compound, system, functional, Hirshfeld atomic charge on rhodium in reactant 1 [e], length of the silicon–hydrogen bond that reacts in the second reactant [Å], Mayer bond order in reactant 2 of the Si–H bond involved in the reaction, charge on the silicon centre in the second reactant by Hirshfeld partitioning [e]
gas-phase oxidative addition of SiH₂Cl₂ at Rh(hfac)(CO)₂ to form RhH(SiHCl₂)(hfac)(CO)₂, hfac: hexafluoroacetylacetonate, ωB97X-D3(BJ), 0.25, 1.47, 0.94, 0.35